Calculated properties

BiAsSe3 (No. 160); DFT-HSE06; calculated energy band gap of an isolated layer 1.24 eV
Ba5CrN5 (barium chromium nitride) (No. 12), (001) facet, outermost layer Ba, subsurface N; r2SCAN+rVV10; displacement of surface barium atoms away from the middle of the slab -0.08 angstrom